Calculated properties

Q: What does r2SCAN+rVV10 give for the reaction MoO2Cl2 → MoO2Cl* + Cl* at a full inhibitor layer of butylphosphonic acid (bound by BuPO3H2 → PC4H10O3* + ½ H2; 4.8 per nm²), less one molecule per cell, on clean Pt(111) (1.67 nm² periodic slab model) (remark: not checked against measurements; the reference layer relaxed to a lower form)?
A: The ΔEr for forming the adsorbed products from the non-interacting reactants is -1.56 eV.

Q: What does r2SCAN+rVV10 give for the reaction Mo(cht)(CO)3 → C10H7MoO3* + H* (by C-H scission; Mo(cht)(CO)3 = tricarbonyl(cycloheptatriene)molybdenum) at a full inhibitor layer of butanal (bound by butanal → C4H7O* + ½ H2; 4.0 per nm²) on clean W(110) (1.48 nm² periodic slab model) (remark: not checked against measurements; a product has no bond to the surface, and might desorb)?
A: The ΔEr for forming the adsorbed products from the non-interacting reactants is -0.24 eV.

Q: What does r2SCAN+rVV10 give for the reaction [C3H3N2]* + Ru(tmm)(CO)3 → [C3H3N2]Ru(tmm)(CO)2* + CO (Ru(tmm)(CO)3 = tricarbonyl(trimethylenemethane)ruthenium) at a full inhibitor layer of imidazole (bound by imidazole → C3H3N2* + ½ H2; 3.9 per nm²), less one molecule per cell, on bare TiN(100) (1.78 nm² cell) (remark: not checked against measurements)?
A: The ΔEr for forming the adsorbed products from the non-interacting reactants is -0.48 eV and the E(separated products) − E(separated reactants) is -0.66 eV.

Task: estimate the rev-vdW-DF2//r2SCAN+rVV10 result for the reaction [O]* + MoO2Cl2 → Cl* + [O]MoO2Cl* at a full inhibitor layer of acetic acid (bound by AcOH → C2H3O* + O* + ½ H2; 3.9 per nm²) on clean Mo(110) (1.54 nm² periodic slab model) (remark: not checked against measurements; what leaves is a radical).
Answer: E(separated products) − E(separated reactants) 3.74 eV

Task: estimate the r2SCAN+rVV10 result for the reaction Si-H* + HfCl4 → Si-HfCl3* + HCl on Si(100)-(2×1), with one NH2 and one H on each dimer, and every NH2 on the same side of the row (1.18 nm² cell) (remark: not checked against measurements).
Answer: ΔEr for forming the adsorbed products from the non-interacting reactants 0.40 eV, E(separated products) − E(separated reactants) 0.77 eV, overall reaction energy, separated reactants to separated products (annealed surface) 0.63 eV and product desorption energy 0.37 eV

Task: estimate the r2SCAN+rVV10 result for the reaction HfCl4 → HfCl3* + Cl* at a full inhibitor layer of FC6H4NH2 (bound by FC6H4NH2 → C6H5NF* + ½ H2; 5.4 per nm²), less one molecule per cell, on bare Cu(111) (1.48 nm² cell) (remark: not checked against measurements; the inhibitors move aside, over an unknown barrier).
Answer: ΔEr for forming the adsorbed products from the non-interacting reactants 0.18 eV

Task: estimate the rev-vdW-DF2//r2SCAN+rVV10 result for the reaction [C4H9S]* + ZnEt2 → Et* + [C4H9S]ZnEt (ZnEt2 = diethylzinc) at a full inhibitor layer of butanethiol (bound by BuSH + OH* → C4H9S* + H2O; 3.3 per nm²) on amorphous HfO2 with 6.7 OH per nm² (1.19 nm² cell) (remark: not checked against measurements; in the adsorbed product the ligand only bridges to the surface; one patch of a glass that a learned potential made).
Answer: ΔEr for forming the adsorbed products from the non-interacting reactants 0.14 eV

Q: What does optB88-vdW//r2SCAN+rVV10 give for the reaction Ru(PhEt)* + H2 → RuH(PhEt·H)* on amorphous Si3N4 with 4.3 NH2 and 4.3 NH per nm², carrying the product of Ru(PhEt)(Et-chd) → Ru(PhEt)* + Et-chd (1.16 nm² periodic slab model) (remark: not checked against measurements; its edge-sharing tetrahedra may be unusually reactive; one patch of a glass that a learned potential made; the path runs on past a lower product; the precursor's own reaction is doubtful; the reference surface relaxed to a lower form; the slab has a lower form; the surface rearranged as it relaxed)?
A: The ΔEr for forming the adsorbed products from the non-interacting reactants is -0.91 eV.